Computed values

Ir(111), with a quarter layer of O in fcc hollows (2×2), surface Ir atom (bonded to 9 Ir, and to C of the adsorbate; 1.1 Å below the adsorbate-free surface's top heavy atom) beside intact adsorbed Ru(EtCp)2, coverage 0.98 per nm² by r2SCAN ΔSCF on r2SCAN+rVV10 geometries (remark: its lab check passed, but had no case like this; partly dissociated, with a bond stretched by over 18%) -> iridium 4f7/2 electron binding energy below the Fermi level after calibration against a single experimental peak 60.48 eV, Ir 4f7/2 chemical shift referenced to the substrate's own Ir 4f7/2 line -0.33 eV, Ir 4f7/2 CLS in the initial-state approximation, relative to the substrate peak -0.51 eV, final-state (screening) contribution to the Ir 4f7/2 binding energy shift from the substrate line 0.18 eV